Simulation summary

When SrLa2SnF4 (R-3m) is calculated with DFT (r2SCAN), the G-modulus is 29 GPa and the elastic modulus is 75 GPa.
We ran DFT (r2SCAN) on Ru2Er3Ge3 (Cmcm, No. 63) and found that its G-modulus is 64 GPa and its elastic modulus is 161 GPa.
We ran r²SCAN+U on Mo3GaZn2O8 (P43212, No. 96) and found that its mean atomic volume is 12 A^3/atom.
We ran DFT (r2SCAN) on W16O47(O2) (P1) and found that its calculated Eg is 1.5 eV.
We ran hybrid DFT (HSE06) on Al6Ba4O12Te (I-43m, No. 217) and found that its calculated direct band gap is 3.71 eV and its calculated electronic band gap Eg with SOC included is 3.51 eV.
We ran r²SCAN+rVV10 on Ba4Sb2S (I-42d, No. 122) and found that its volumetric mass density is 5.14 g/cm3, its E_compound − E_competing phases is 29 meV/atom and its cohesive energy is 4.10 eV/atom.
When Au4Pt12Pd4Nb7 (Cm, No. 8) is calculated with DFT (r2SCAN), the mean atomic volume is 16 A^3/atom.
When Sn6Ga2CdHg2I14Br2Cl8 (P-1, No. 2) is calculated with HSE06+D3, the net magnetization is 0.0 μ_B/atom.
We ran DFT (r2SCAN) on ordered Ba1.5Sr1.5BeO4 (C2, No. 5) and found that its volumetric mass density is 5.30 g/cm3, its E_compound − E_competing phases is 23 meV/atom and its cohesive energy is 5.50 eV/atom.
When Ti2GeO6 (Pbcn) is calculated with DFT (r2SCAN), the calculated direct band gap is 3.01 eV.
We ran r²SCAN+rVV10 on LiIr (P63/mmc) and found that its G-modulus is 68 GPa and its elastic modulus is 178 GPa.
When Ti2Mg2N (P-3m1, No. 164) is calculated with DFT (r2SCAN), the net magnetization is 0.0 μ_B/atom.
When In2Ti4C3 (P-3m1, No. 164) is calculated with DFT (r2SCAN), the volumetric mass density is 6.12 g/cm3, the E_compound − E_competing phases is 39 meV/atom, the cohesive energy is 5.92 eV/atom and the electronic density of states at the Fermi level N(EF) is 0.40 per eV per atom.
We ran DFT (r2SCAN) on SrLa12Sn2TcO24 (P1) (remark: the magnetic order is undecided) and found that its site magnetic moment (max.) is 1.61 μB, its μ0M is 0.05 T and its min(E_non-FM) − EFM is 0.0 meV per magnetic atom.
When the (201) surface of MnCoGe (Pnma) is calculated with DFT (r2SCAN), the electron work function is 4.4 eV.
When Pt4Ni3CoMn (Cm, No. 8) is calculated with DFT (r2SCAN), the volumetric mass density is 14.73 g/cm3, the E_compound − E_competing phases is 97 meV/atom, the cohesive energy is 5.14 eV/atom and the electronic density of states at the Fermi level N(EF) is 0.68 per eV per atom.
We ran DFT (r2SCAN) on the (110) surface of Hf3Ge (P42/n) and found that its electron work function is 3.5 eV.
Experiment gives Ge0.5Si0.5 (alloy, amorphous) an optical gap of 1.45 eV (film, hydrogenated a-Si,Ge:H, about 50 at.% Ge, glow discharge, Tauc plot). When ordered Ge0.5Si0.5 (P-3m1, No. 164) is calculated with hybrid DFT (HSE06), the calculated Eg is 0.7 eV.
When Th2CSb(10-14) (R-3m, No. 166) is calculated with r²SCAN+rVV10, the electron work function is 3.3 eV.
When the (01-12) surface of V2(PO4)3 (R-3) is calculated with r²SCAN+U, the adsorption energy of H is -2.20 eV.
In experiments on KCuO (KAgO type, I-4m2), the density is 3.27 g/cm³ (directly measured density). We ran hybrid DFT (HSE06) on KCuO (I4/mmm) and found that its calculated direct band gap is 2.87 eV, its volumetric mass density is 3.27 g/cm3 and its E_compound − E_competing phases is -62 meV/atom.
When B5AsP4(601) (C2221, No. 20) is calculated with r²SCAN+rVV10 (remark: may be polar), the specific surface energy is 2.3 J/m2.
When InZn4K3F12 (Im-3m, No. 229) is calculated with r²SCAN+rVV10, the energy gain upon hole self-trapping is 1.57 eV and the self-trapped hole level depth is 3.29 eV.
When CdHg2SeS2 (Imm2, No. 44) is calculated with hybrid DFT (HSE06), the heat of formation is -0.4 eV/atom.